Calculated properties

Q: What does PBE give for As at the P position in cubic InP [F-43m, #216] (1 of 16 replaced)?
A: The lattice constant a is 5.960 Å, the mean distance from the doped site to its 4 nearest neighbours is 2.645 Å and the change in volume per atom is 0.688 %.

Task: estimate the PBE result for Li at the Zn position in MgCdZnO<sub>3</sub> [P3m1, #156] (1 of 4 replaced).
Answer: lattice constant a 3.131 Å, lattice constant c 7.746 Å, mean distance from the doped site to its 6 nearest neighbours 2.211 Å and change in volume per atom -1.034 %